When PbSn [No. 166] is calculated with optB86b-vdW, the density of states within about 0.2 eV of the Fermi energy is 0.192 states/eV per atom.